First-principles data

According to HSE06, interstitial Ni in BN in F-43m (neutral) has a distance from Ni to N (the nearest N) of 1.69 Å, a stretching force constant between Ni and N (the nearest N) of 35.0 eV/Å², a distance from Ni to N (the 2nd nearest N) of 1.76 Å, a stretching force constant between Ni and N (the 2nd nearest N) of 25.3 eV/Å², a distance from Ni to N (the 3rd nearest N) of 1.78 Å and a stretching force constant between Ni and N (the 3rd nearest N) of 22.3 eV/Å².